Simulation summary

LAK on r2SCAN geometries run on InAlP2 (P-4m2) containing 1.4×10²¹ Si atoms/cm³ in place of 12.5% of the Al atoms, ordered-alloy model without spin-orbit coupling, periodic arrangement of neutral dopant atoms, undoped bulk r2SCAN cell dimensions (remark: not checked against measurements) finished: energy of the conduction-band valley at fractional position 0.21 along the Γ→Z line relative to the conduction-band minimum, undoped host = 0.137 eV, doping-induced change in the energy of the electron valley at 0.21 along the Γ→Z line above the conduction band edge = -0.066 eV, ER − Ec in the undoped host = 0.324 eV, shift on doping of the R conduction valley relative to the conduction band minimum = -0.034 eV